compound & system & functional & remark & Hf interstitial(cy) migration barrier along [-101] [eV] & Hf interstitial(cy) migration barrier along [1-21] [eV] \\
\hline
Hf migration along the N-terminated Cu(111)/TiN(111) coincidence interface & 4:3 heterointerface supercell, azimuthal angle 30°, misfit strain of -2.4% and -2.4% accommodated in TiN & RPBE & the same calculation in r2SCAN missed its lab check; an idealized interface; may depend on the cell's width & 1.99 & 1.99 \\